{"formula": "amorphous SiO2 with 1.4 free OH per nm²", "case": "etch step (*O)2Si(OH)2 + H2O(g) → (*O)Si(OH)3 + *OH (H2O breaking the Si-O back bond; once the site has reacted with 1 H2O), at the Si that starts bonded to O at 1.61, O at 1.62, O at 1.63 and O at 1.63 Å, whose 1.63 Å bond breaks, 1.45 nm² cell", "xc": "RPBE//r2SCAN+rVV10", "remark": "not checked against measurements; one patch of a glass that a learned potential made; one site of one small amorphous model; the surface is metastable, as it has a lower form", "reactant adsorption energy (negative if bound) [eV]": -0.16, "energy change on forming the product from the separated reactants [eV]": 0.21, "reaction energy from separated reactants to product at the most favorable site found [eV]": -0.39}
{"formula": "Si(111), with one OH on each top Si atom", "case": "reaction O-H* + SiH3(NiPr2) → O-SiH3* + HNiPr2 (first ligand exchange), 1.15 nm² cell", "xc": "RPBE//r2SCAN+rVV10", "remark": "not checked against measurements", "reactant adsorption energy (negative if bound) [eV]": 0.46, "E(separated products) − E(separated reactants) [eV]": -0.60, "reaction energy ΔE_r before product desorption, referenced to the separated reactants [eV]": -0.27, "desorption energy of the gas-phase product [eV]": -0.32}
{"formula": "bare Ge(100) with asymmetric dimers in a p(2×2) arrangement", "case": "reaction H2O → OH* + H* (dissociative adsorption), 1.28 nm² surface cell", "xc": "rev-vdW-DF2//r2SCAN+rVV10", "remark": "not checked against measurements", "adsorption energy before reaction (negative if bound) [eV]": -0.48, "E(product) − E(separated reactants) [eV]": -0.73, "reaction energy at the most stable site found, from separated reactants to product [eV]": -0.90}